Calculated properties

| Compound | Method | Remark | 0 K thermochemical threshold energy [eV] |
|---|---|---|---|
| gas-phase dissociative electron attachment e⁻ + Ti(tBu)Cl3 → TiCl3⁻ + tBu | ωB97M-V//ωB97X-D3(BJ) | not checked against measurements | -0.34 |
| the gas-phase ion-pair formation e⁻ + Rh(MeCp)(C2H4) → Rh(C2H4)⁺ + MeCp⁻ + e⁻ | B2GP-PLYP-D3(BJ)//ωB97X-D3(BJ) | not checked against measurements | 9.09 |
| the gas-phase dissociative electron attachment e⁻ + GeFCl → GeF + Cl⁻ | PBE0-D3(BJ)//ωB97X-D3(BJ) | not checked against measurements | 0.70 |
| gas-phase dissociative electron attachment e⁻ + SiMe3(iPr) → SiMe2(iPr)⁻ + CH3 | CCSD(T)//ωB97X-D3(BJ) | not checked against measurements | 2.89 |
| dissociative ionization of gaseous PbCl$_3$ into PbCl$_2$ + Cl⁺ + 2 e⁻ by electron impact | PBE0-D3(BJ)//ωB97X-D3(BJ) | not checked against measurements | 14.15 |
| dissociative ionization of gaseous RuOF into RuF + O⁺ + 2 e⁻ by electron impact | r2SCAN-D4//ωB97X-D3(BJ) | not checked against measurements; a ground state's spin is unsure | 19.05 |
| the gas-phase dissociative electron attachment e⁻ + SiF(OEt) → SiF + OEt⁻ | ωB97M-V//ωB97X-D3(BJ) | not checked against measurements | 3.43 |
| gas-phase dissociative ionization e⁻ + RuCpH(CO)2 → RuH(CO)2⁺ + Cp + 2 e⁻ | r2SCAN-D4//ωB97X-D3(BJ) | not checked against measurements | 11.94 |